Relaxed structures from a DFT study of the etch step (*Ge)Si(OH)3 + HF(g) + H2O(g) → *GeH + H2O(g) + SiF(OH)3(g) (HF breaking the last Si-Ge back bond, with H2O as the proton's relay) on Ge(111), with one H on each top Ge atom

They can include metastable forms, forms that only their symmetry keeps from distorting, and reference structures, such as a clean host or a free molecule. Many lattices were held, and may come from another functional. Learned potentials proposed many of the starting structures, and made any amorphous part.

A slab (1 F, 54 Ge, 23 H, 4 O and 1 Si atoms), relaxed in r2SCAN+rVV10 with the first 27 atoms held:
83
Lattice="11.9997 0 0 -5.9999 10.3921 0 0 0 27.5" pbc="T T F"
H 0 0 6
H 4 0 6
H 8 0 6
H -2 3.464 6
H 2 3.464 6
H 6 3.464 6
H -4 6.928 6
H 0 6.928 6
H 4 6.928 6
Ge 0 0 7.541
Ge 4 0 7.541
Ge 8 0 7.541
Ge -2 3.464 7.541
Ge 2 3.464 7.541
Ge 6 3.464 7.541
Ge -4 6.928 7.541
Ge 0 6.928 7.541
Ge 4 6.928 7.541
Ge 0 2.309 8.358
Ge 4 2.309 8.358
Ge 8 2.309 8.358
Ge -2 5.773 8.358
Ge 2 5.773 8.358
Ge 6 5.773 8.358
Ge -4 9.237 8.358
Ge 0 9.237 8.358
Ge 4 9.237 8.358
Ge -0.001 2.311 10.795
Ge 4 2.311 10.795
Ge 7.999 2.308 10.794
Ge -1.996 5.772 10.796
Ge 1.999 5.774 10.8
Ge 5.998 5.773 10.795
Ge -4.001 9.235 10.79
Ge 0.001 9.235 10.796
Ge 3.994 9.235 10.797
Ge 2.001 1.151 11.601
Ge 6 1.152 11.608
Ge 10 1.153 11.612
Ge 0.003 4.617 11.625
Ge 4 4.618 11.622
Ge 8.002 4.618 11.607
Ge -2.001 8.082 11.61
Ge 1.999 8.081 11.628
Ge 6 8.084 11.608
Ge 2.01 1.151 14.04
Ge 5.987 8.065 14.05
Ge 6.007 1.146 14.051
Ge 9.992 1.156 14.055
Ge 0.001 4.621 14.073
Ge 4.002 4.632 14.068
Ge 8.009 4.616 14.05
Ge -1.994 8.074 14.053
Ge 2.008 8.072 14.074
Ge 2.007 3.455 14.832
Ge 6.007 3.458 14.825
Ge 7.999 6.926 14.839
Ge -5.997 10.389 14.81
Ge -1.995 10.385 14.833
Ge -1.995 3.461 14.854
Ge 0.002 6.928 14.863
Ge 4.002 6.929 14.905
Ge 2.003 10.383 14.855
H 0.013 0.031 16.37
H 4.004 0.009 16.386
H 8.004 0.004 16.406
H 2.02 3.409 16.379
H 6.034 3.434 16.381
H 9.994 3.46 16.403
H -0.031 6.94 16.408
H 7.998 6.912 16.391
Si 4.082 7.001 17.294
H 5.19 8.986 17.338
H 5.608 5.384 17.707
O 5.136 8.136 17.789
O 4.676 5.563 17.871
O 2.625 7.235 17.934
H 1.959 6.519 17.98
F 1.039 5.104 18.183
H 3.035 2.913 18.509
H 1.745 4.503 18.525
H 3.69 4.317 18.617
O 2.955 3.761 18.958

A slab (1 F, 54 Ge, 23 H, 4 O and 1 Si atoms), relaxed in r2SCAN+rVV10 with the first 27 atoms held:
83
Lattice="11.9997 0 0 -5.9999 10.3921 0 0 0 27.5" pbc="T T F"
H 0 0 6
H 4 0 6
H 8 0 6
H -2 3.464 6
H 2 3.464 6
H 6 3.464 6
H -4 6.928 6
H 0 6.928 6
H 4 6.928 6
Ge 0 0 7.541
Ge 4 0 7.541
Ge 8 0 7.541
Ge -2 3.464 7.541
Ge 2 3.464 7.541
Ge 6 3.464 7.541
Ge -4 6.928 7.541
Ge 0 6.928 7.541
Ge 4 6.928 7.541
Ge 0 2.309 8.358
Ge 4 2.309 8.358
Ge 8 2.309 8.358
Ge -2 5.773 8.358
Ge 2 5.773 8.358
Ge 6 5.773 8.358
Ge -4 9.237 8.358
Ge 0 9.237 8.358
Ge 4 9.237 8.358
Ge -0.004 2.309 10.796
Ge 3.999 2.314 10.795
Ge 8.005 2.308 10.795
Ge -2 5.779 10.793
Ge 1.999 5.783 10.794
Ge 5.999 5.784 10.793
Ge -4.01 9.229 10.799
Ge 0.01 9.228 10.799
Ge 4 9.228 10.797
Ge 10.001 1.147 11.616
Ge 2 1.151 11.602
Ge 6.001 1.151 11.597
Ge 0.001 4.62 11.607
Ge 4 4.626 11.603
Ge 8 4.62 11.604
Ge -1.999 8.088 11.615
Ge 2.009 8.08 11.646
Ge 5.994 8.081 11.645
Ge 1.99 1.123 14.047
Ge 6.016 1.126 14.041
Ge 3.997 4.752 14.046
Ge 10.002 1.149 14.06
Ge 8.028 4.646 14.05
Ge -0.025 4.65 14.056
Ge 2.108 8.026 14.094
Ge 5.895 8.024 14.091
Ge -1.995 8.076 14.061
Ge 2.013 3.474 14.719
Ge 5.989 3.475 14.714
Ge 10.003 3.456 14.85
Ge 0.035 6.959 14.843
Ge 7.975 6.957 14.833
Ge -1.994 10.39 14.833
Ge 2.015 10.361 14.839
Ge 5.992 10.356 14.838
Ge 4.003 6.91 15.253
H 1.986 3.489 16.324
H 6.031 3.484 16.319
H 0.006 0.001 16.392
H 4.01 0.018 16.387
H 8.002 0.014 16.391
H -1.996 3.47 16.402
H 0.01 6.921 16.397
H 8.002 6.911 16.387
H 3.187 3.733 17.023
H 4.839 3.727 17.023
H 5.731 7.651 17.312
H 2.811 8.012 17.4
O 4.013 3.819 17.615
H 4.016 4.714 18.07
O 5.7 7.79 18.269
O 2.955 8.233 18.333
F 4.007 5.947 19.002
Si 4.267 7.567 18.981
O 4.348 8.032 20.52
H 5.22 8.144 20.902

A slab (1 F, 54 Ge, 23 H, 4 O and 1 Si atoms), relaxed in r2SCAN+rVV10 with the first 27 atoms held:
83
Lattice="11.9997 0 0 -5.9999 10.3921 0 0 0 27.5" pbc="T T F"
H 0 0 6
H 4 0 6
H 8 0 6
H -2 3.464 6
H 2 3.464 6
H 6 3.464 6
H -4 6.928 6
H 0 6.928 6
H 4 6.928 6
Ge 0 0 7.541
Ge 4 0 7.541
Ge 8 0 7.541
Ge -2 3.464 7.541
Ge 2 3.464 7.541
Ge 6 3.464 7.541
Ge -4 6.928 7.541
Ge 0 6.928 7.541
Ge 4 6.928 7.541
Ge 0 2.309 8.358
Ge 4 2.309 8.358
Ge 8 2.309 8.358
Ge -2 5.773 8.358
Ge 2 5.773 8.358
Ge 6 5.773 8.358
Ge -4 9.237 8.358
Ge 0 9.237 8.358
Ge 4 9.237 8.358
Ge -0.004 2.309 10.794
Ge 4 2.318 10.797
Ge 8.004 2.307 10.793
Ge -2 5.774 10.793
Ge 2.002 5.783 10.794
Ge 5.998 5.783 10.794
Ge -4.008 9.227 10.798
Ge 0.014 9.227 10.796
Ge 4.002 9.226 10.796
Ge 2.002 1.149 11.594
Ge 6.001 1.149 11.593
Ge 10.002 1.146 11.611
Ge 0.004 4.62 11.607
Ge 4.002 4.629 11.616
Ge 7.999 4.618 11.604
Ge -1.995 8.085 11.606
Ge 2.01 8.08 11.646
Ge 5.996 8.079 11.647
Ge 1.993 1.121 14.036
Ge 6.017 1.121 14.033
Ge 10.003 1.141 14.055
Ge -0.017 4.638 14.055
Ge 8.021 4.628 14.05
Ge 4.009 4.763 14.065
Ge 2.106 8.021 14.092
Ge 5.883 8.023 14.096
Ge -1.985 8.075 14.05
Ge 2.029 3.47 14.715
Ge 5.986 3.462 14.728
Ge 10.006 3.447 14.842
Ge 0.036 6.949 14.836
Ge 7.975 6.954 14.797
Ge -1.994 10.387 14.828
Ge 2.013 10.353 14.833
Ge 5.997 10.355 14.834
Ge 3.99 6.927 15.274
H 6.048 3.44 16.324
H 2.001 3.469 16.319
H 0.014 0.009 16.386
H 4.007 0.008 16.383
H 8.003 0.007 16.386
H -1.996 3.458 16.395
H -3.959 6.925 16.368
H -0.004 6.917 16.389
H 3.2 3.637 17.039
H 4.857 3.664 17.075
H 6.93 6.041 17.431
H 4.531 7.964 17.419
O 4.016 3.676 17.649
O 6.3 5.671 18.069
H 4.005 4.518 18.192
O 4.957 8.077 18.296
Si 5.402 6.691 18.959
F 4.093 5.737 19.182
O 6.01 7.029 20.413
H 6.602 6.389 20.813

A slab (1 F, 54 Ge, 23 H, 4 O and 1 Si atoms), relaxed in r2SCAN+rVV10 with the first 27 atoms held:
83
Lattice="11.9997 0 0 -5.9999 10.3921 0 0 0 27.5" pbc="T T F"
H 0 0 6
H 4 0 6
H 8 0 6
H -2 3.464 6
H 2 3.464 6
H 6 3.464 6
H -4 6.928 6
H 0 6.928 6
H 4 6.928 6
Ge 0 0 7.541
Ge 4 0 7.541
Ge 8 0 7.541
Ge -2 3.464 7.541
Ge 2 3.464 7.541
Ge 6 3.464 7.541
Ge -4 6.928 7.541
Ge 0 6.928 7.541
Ge 4 6.928 7.541
Ge 0 2.309 8.358
Ge 4 2.309 8.358
Ge 8 2.309 8.358
Ge -2 5.773 8.358
Ge 2 5.773 8.358
Ge 6 5.773 8.358
Ge -4 9.237 8.358
Ge 0 9.237 8.358
Ge 4 9.237 8.358
Ge 0.002 2.307 10.795
Ge 3.999 2.314 10.798
Ge 8.001 2.304 10.792
Ge -1.998 5.771 10.791
Ge 2.005 5.771 10.798
Ge 5.994 5.775 10.799
Ge -4.003 9.235 10.795
Ge 0.002 9.235 10.789
Ge 4.002 9.234 10.796
Ge 2.003 1.152 11.614
Ge 6 1.151 11.604
Ge 10.003 1.152 11.613
Ge 0.004 4.616 11.611
Ge 4.002 4.618 11.64
Ge 8 4.615 11.596
Ge -1.997 8.081 11.599
Ge 2.001 8.081 11.611
Ge 6 8.082 11.629
Ge 6.001 1.144 14.044
Ge 8.006 4.612 14.033
Ge -1.996 8.081 14.036
Ge 2.004 1.15 14.059
Ge 10.006 1.147 14.057
Ge 0.006 4.618 14.056
Ge 4.003 4.622 14.092
Ge 2.002 8.08 14.053
Ge 5.997 8.083 14.075
Ge -1.996 3.461 14.834
Ge 6.015 3.45 14.829
Ge -3.988 6.92 14.814
Ge -0.001 6.928 14.835
Ge -1.996 10.382 14.839
Ge 2.002 10.389 14.838
Ge 2.002 3.457 14.855
Ge 3.998 6.935 14.857
Ge -5.993 10.391 14.859
H 0.009 0.003 16.407
H 6.065 3.414 16.378
H 1.99 3.45 16.404
H 9.987 3.476 16.389
H -3.931 6.911 16.359
H -0.017 6.934 16.387
H 3.964 6.969 16.394
H -1.989 10.36 16.387
H 1.997 10.391 16.389
H 7.839 4.886 17.559
O 4.576 5.012 18.219
H 5.422 4.547 18.315
H 5.37 6.8 18.263
O 6.174 7.331 18.4
O 7.482 4.956 18.451
H 3.994 4.628 18.882
O -3.294 7.363 18.91
Si 7.362 6.473 19.071
H -2.508 7.075 19.379
F 7.08 6.176 20.604

A slab (1 F, 54 Ge, 23 H, 4 O and 1 Si atoms), relaxed in r2SCAN+rVV10 with the first 27 atoms held:
83
Lattice="11.9997 0 0 -5.9999 10.3921 0 0 0 27.5" pbc="T T F"
H 0 0 6
H 4 0 6
H 8 0 6
H -2 3.464 6
H 2 3.464 6
H 6 3.464 6
H -4 6.928 6
H 0 6.928 6
H 4 6.928 6
Ge 0 0 7.541
Ge 4 0 7.541
Ge 8 0 7.541
Ge -2 3.464 7.541
Ge 2 3.464 7.541
Ge 6 3.464 7.541
Ge -4 6.928 7.541
Ge 0 6.928 7.541
Ge 4 6.928 7.541
Ge 0 2.309 8.358
Ge 4 2.309 8.358
Ge 8 2.309 8.358
Ge -2 5.773 8.358
Ge 2 5.773 8.358
Ge 6 5.773 8.358
Ge -4 9.237 8.358
Ge 0 9.237 8.358
Ge 4 9.237 8.358
Ge -0.001 2.31 10.795
Ge 4.001 2.31 10.792
Ge 8.003 2.304 10.794
Ge -1.997 5.771 10.796
Ge 2.001 5.775 10.797
Ge 6 5.775 10.796
Ge -4 9.233 10.793
Ge 0.001 9.231 10.795
Ge 4 9.239 10.797
Ge 6.001 1.149 11.602
Ge 2.002 1.151 11.598
Ge 10.003 1.153 11.625
Ge 0.004 4.617 11.618
Ge 4.002 4.617 11.612
Ge 8.002 4.615 11.605
Ge -2 8.08 11.62
Ge 2.002 8.082 11.62
Ge 6.001 8.083 11.615
Ge 1.995 1.148 14.035
Ge 6.006 1.138 14.042
Ge 8.01 4.611 14.047
Ge 10.003 1.147 14.072
Ge -0.001 4.618 14.062
Ge 3.998 4.624 14.056
Ge -1.995 8.074 14.067
Ge 2.002 8.075 14.064
Ge 5.985 8.083 14.058
Ge 3.996 0 14.829
Ge 2.002 3.453 14.83
Ge 6.006 3.45 14.81
Ge 7.99 6.922 14.83
Ge -1.995 3.457 14.853
Ge 0.004 6.922 14.863
Ge 3.997 6.923 14.874
Ge -5.99 10.39 14.854
Ge 2.002 10.383 14.857
H 0.052 0.019 16.397
H 4.001 0.023 16.383
H 7.981 0.001 16.406
H 2.003 3.436 16.38
H 6.046 3.424 16.365
H -2 3.467 16.403
H -0.006 6.92 16.409
H 7.976 6.901 16.389
Si 3.998 6.961 17.243
H 6.005 5.979 17.591
O 4.476 8.478 17.616
H 4.251 2.727 17.775
O 5.08 5.831 17.818
O 2.569 6.659 17.918
H 4.634 4.158 18.238
H 2.278 5.777 18.232
O 4.162 3.341 18.512
H 4.2 8.827 18.47
H 2.773 3.807 18.727
F 1.906 4.265 18.829

A slab (1 F, 54 Ge, 23 H, 4 O and 1 Si atoms), relaxed in r2SCAN+rVV10 with the first 27 atoms held:
83
Lattice="11.9997 0 0 -5.9999 10.3921 0 0 0 27.5" pbc="T T F"
H 0 0 6
H 4 0 6
H 8 0 6
H -2 3.464 6
H 2 3.464 6
H 6 3.464 6
H -4 6.928 6
H 0 6.928 6
H 4 6.928 6
Ge 0 0 7.541
Ge 4 0 7.541
Ge 8 0 7.541
Ge -2 3.464 7.541
Ge 2 3.464 7.541
Ge 6 3.464 7.541
Ge -4 6.928 7.541
Ge 0 6.928 7.541
Ge 4 6.928 7.541
Ge 0 2.309 8.358
Ge 4 2.309 8.358
Ge 8 2.309 8.358
Ge -2 5.773 8.358
Ge 2 5.773 8.358
Ge 6 5.773 8.358
Ge -4 9.237 8.358
Ge 0 9.237 8.358
Ge 4 9.237 8.358
Ge 0 2.316 10.799
Ge 4.001 2.309 10.792
Ge 8 2.308 10.796
Ge -1.994 5.765 10.801
Ge 1.996 5.766 10.796
Ge 6.004 5.772 10.795
Ge -4.001 9.234 10.79
Ge -0.002 9.236 10.791
Ge 4.004 9.237 10.792
Ge 2 1.15 11.599
Ge 6.001 1.151 11.611
Ge 10.003 1.153 11.612
Ge 4.003 4.617 11.607
Ge 8.003 4.617 11.622
Ge -2.001 8.079 11.606
Ge 2.002 8.079 11.592
Ge 6.003 8.08 11.613
Ge 0.004 4.618 11.651
Ge 1.999 1.146 14.037
Ge 4.004 4.619 14.046
Ge -1.998 8.083 14.047
Ge 2.01 8.07 14.027
Ge 5.996 1.157 14.055
Ge 10.007 1.16 14.057
Ge 0.003 4.618 14.11
Ge 8.002 4.612 14.068
Ge 5.983 8.076 14.056
Ge 2.019 3.445 14.835
Ge -4.002 6.931 14.832
Ge 0.007 6.945 14.845
Ge -5.996 10.387 14.841
Ge -2.002 10.39 14.836
Ge 2.005 10.382 14.813
Ge 5.998 3.463 14.854
Ge 9.998 3.46 14.87
Ge 3.99 6.915 14.868
H 0.019 0.004 16.392
H 2.076 3.384 16.381
H 9.98 3.436 16.416
H 5.991 3.452 16.402
H -3.981 6.946 16.389
H 0.02 7.023 16.392
H -2.007 10.391 16.388
H 2.004 10.369 16.375
Si 3.993 6.94 17.246
H 3.236 9.076 17.325
H 1.942 5.939 17.581
H 6.182 6.809 17.724
F 0.311 4.881 17.778
O 2.874 5.909 17.85
O 3.845 8.479 17.774
O 5.369 6.313 17.851
H 0.854 4.297 18.339
H 2.305 2.82 18.813
H 2.67 4.322 18.877
O 2 3.667 19.154

A slab (1 F, 54 Ge, 23 H, 4 O and 1 Si atoms), relaxed in r2SCAN+rVV10 with the first 27 atoms held:
83
Lattice="11.9997 0 0 -5.9999 10.3921 0 0 0 27.5" pbc="T T F"
H 0 0 6
H 4 0 6
H 8 0 6
H -2 3.464 6
H 2 3.464 6
H 6 3.464 6
H -4 6.928 6
H 0 6.928 6
H 4 6.928 6
Ge 0 0 7.541
Ge 4 0 7.541
Ge 8 0 7.541
Ge -2 3.464 7.541
Ge 2 3.464 7.541
Ge 6 3.464 7.541
Ge -4 6.928 7.541
Ge 0 6.928 7.541
Ge 4 6.928 7.541
Ge 0 2.309 8.358
Ge 4 2.309 8.358
Ge 8 2.309 8.358
Ge -2 5.773 8.358
Ge 2 5.773 8.358
Ge 6 5.773 8.358
Ge -4 9.237 8.358
Ge 0 9.237 8.358
Ge 4 9.237 8.358
Ge -0.001 2.313 10.795
Ge 3.999 2.314 10.794
Ge 8.003 2.308 10.795
Ge -1.999 5.775 10.793
Ge 2.004 5.776 10.794
Ge 5.998 5.774 10.796
Ge -4.001 9.234 10.796
Ge 0.002 9.237 10.794
Ge 4.006 9.239 10.796
Ge 2.001 1.153 11.604
Ge 6 1.154 11.605
Ge 10.004 1.154 11.622
Ge 0.003 4.623 11.609
Ge 4.002 4.618 11.62
Ge 8.002 4.619 11.607
Ge -1.996 8.083 11.617
Ge 2.005 8.085 11.607
Ge 6.003 8.079 11.624
Ge 1.995 1.156 14.045
Ge 6.013 1.156 14.047
Ge 8.01 4.623 14.049
Ge 2.026 8.078 14.046
Ge 10 1.155 14.068
Ge -0.001 4.613 14.051
Ge 3.997 4.63 14.062
Ge -2.001 8.075 14.064
Ge 5.985 8.062 14.068
Ge 4.006 0.004 14.817
Ge 1.999 3.461 14.837
Ge 6.008 3.469 14.823
Ge 0.017 6.928 14.825
Ge 2.003 10.384 14.849
Ge 6.003 10.379 14.838
Ge -1.998 3.465 14.853
Ge 3.997 6.919 14.906
Ge 7.998 6.925 14.856
H 4.006 0.009 16.379
H 1.968 3.442 16.383
H -1.992 3.474 16.402
H 6.054 3.465 16.376
H -3.989 6.911 16.403
H 0.026 6.921 16.385
H -5.981 10.391 16.395
H 1.994 10.386 16.398
Si 3.932 6.852 17.296
H 1.777 7.508 17.485
H 4.044 1.703 17.565
O 3.908 5.284 17.732
H 4.527 3.161 17.753
O 2.648 7.699 17.848
H 5.458 8.434 17.757
O 5.288 7.501 17.92
O 4.106 2.416 18.212
H 3.152 4.959 18.261
H 2.815 3.081 18.726
F 2.127 3.724 18.968

A slab (1 F, 54 Ge, 23 H, 4 O and 1 Si atoms), relaxed in r2SCAN+rVV10 with the first 27 atoms held:
83
Lattice="11.9997 0 0 -5.9999 10.3921 0 0 0 27.5" pbc="T T F"
H 0 0 6
H 4 0 6
H 8 0 6
H -2 3.464 6
H 2 3.464 6
H 6 3.464 6
H -4 6.928 6
H 0 6.928 6
H 4 6.928 6
Ge 0 0 7.541
Ge 4 0 7.541
Ge 8 0 7.541
Ge -2 3.464 7.541
Ge 2 3.464 7.541
Ge 6 3.464 7.541
Ge -4 6.928 7.541
Ge 0 6.928 7.541
Ge 4 6.928 7.541
Ge 0 2.309 8.358
Ge 4 2.309 8.358
Ge 8 2.309 8.358
Ge -2 5.773 8.358
Ge 2 5.773 8.358
Ge 6 5.773 8.358
Ge -4 9.237 8.358
Ge 0 9.237 8.358
Ge 4 9.237 8.358
Ge -0.001 2.313 10.794
Ge 4.002 2.312 10.794
Ge 7.999 2.31 10.793
Ge -1.997 5.773 10.795
Ge 1.999 5.775 10.798
Ge 5.999 5.773 10.794
Ge -3.998 9.235 10.791
Ge 0.004 9.234 10.796
Ge 3.995 9.236 10.795
Ge 2.002 1.152 11.598
Ge 6.001 1.152 11.609
Ge 10 1.154 11.608
Ge 0.002 4.619 11.621
Ge 4.001 4.621 11.617
Ge 8.002 4.619 11.61
Ge -1.998 8.082 11.612
Ge 2.001 8.08 11.629
Ge 6.001 8.083 11.603
Ge 2.011 1.156 14.037
Ge 9.992 1.161 14.05
Ge 5.992 8.071 14.043
Ge 6.007 1.148 14.053
Ge 0.002 4.623 14.066
Ge 4.004 4.63 14.064
Ge 8.006 4.618 14.053
Ge -1.991 8.078 14.056
Ge 2.01 8.071 14.075
Ge 0.004 0.002 14.803
Ge -1.994 3.465 14.849
Ge 2.005 3.46 14.831
Ge 6.005 3.459 14.833
Ge -3.999 6.93 14.834
Ge -1.996 10.389 14.837
Ge 0.003 6.926 14.865
Ge 4.009 6.929 14.893
Ge 2.006 10.384 14.852
H 0.015 0.029 16.364
H 3.998 0.01 16.39
H 8.018 0.008 16.403
H 2.01 3.426 16.38
H 6.026 3.433 16.386
H 9.995 3.461 16.398
H -0.03 6.922 16.409
H 7.989 6.923 16.387
Si 4.042 6.978 17.278
H 5.159 8.959 17.317
O 2.544 7.133 17.838
O 5.033 8.149 17.822
O 4.692 5.57 17.88
H 5.653 5.555 17.93
H 1.961 6.37 18.034
F 1.129 4.953 18.433
H 3.233 2.808 18.492
H 3.82 4.246 18.6
H 1.876 4.358 18.682
O 3.14 3.639 18.97
